Computed values

HISS gives Ge3TaC in Pm-3m a calculated band gap of 0.00 eV. SevenNet-0 (machine-learned potential) predicts that NbPt2 in No. 63 has a modulus of rigidity (Hill average) of 29.12 GPa, an E_Hill of 83.13 GPa, an isotropic Poisson ratio (VRH) of 0.427, a polycrystalline longitudinal sound velocity of 3.768 km s⁻¹, a polycrystalline transverse sound velocity of 1.341 km s⁻¹ and an elastic Debye temperature θD of 178.1 K. DFT-HSE06 predicts that Ge3C in P3m1 (remark: doubtful: it includes the strain energy of another functional's geometry) has a formation energy of 1.09 eV atom⁻¹. DFT-PBEsol predicts that ordered Mg0.5Zn0.5S0.25Te0.75 in No. 6 has a polycrystalline transverse sound velocity of 1.967 km s⁻¹ and an elastic Debye temperature θD of 216.5 K. DFT-r2SCAN predicts that AuBe2GaSe4 in No. 121 has a formation energy of -0.61 eV atom⁻¹. DFT-PBEsol gives KLi2Sb in No. 160 an average volume per atom of 29.7 Å³/atom. optPBE-vdW predicts that CuScSe2 in No. 166 has an average volume per atom of 25.7 Å³/atom. PET-OMat-S+D3(BJ) (machine-learned potential) gives Sb4Se3 in No. 166 a lowest zone-center optical phonon frequency (negative if imaginary) of 30.50 1/cm. WC predicts that BaPdSr3 in No. 221 has a density of states within about 0.2 eV of the Fermi energy of 0.567 states/eV per atom. DFT-HSE06 gives Mg2Cd2HgSeTe4 in Cm (-1% biaxial strain in the (010) plane) an a of 23.44 angstrom, a length of lattice vector b of 4.605 angstrom, a cell parameter along the c axis of 6.343 angstrom, a density of 5.356 g/cm³, a nearest-neighbor distance averaged over all atoms of 2.722 angstrom and a shortest bond length from Mg to its first coordination sphere of 2.562 angstrom. r²SCAN50 gives Cd2O3Zn in No. 9 an average volume per atom of 14.2 Å³/atom. DFT-PBEsol predicts that La2Ru2Zn in Immm has a lowest zone-center optical phonon frequency (negative if imaginary) of 57.46 1/cm. DFT-r2SCAN gives ordered Sc2P0.5As0.5Bi in No. 10 (strained +5.4% in shear between [010] and [001]) a calculated band gap of 0.00 eV. HSE06+BSE gives SSe2Sr3 in No. 164 a refractive index at λ = 589 nm from the Bethe–Salpeter equation of 2.469. r²SCAN+rVV10 gives AlAuTi in No. 187 a formation energy of -0.50 eV atom⁻¹. MACE-MPA-0 (machine-learned potential) gives Au2BaRh in No. 166 a lowest zone-center optical phonon frequency (negative if imaginary) of 50.17 1/cm.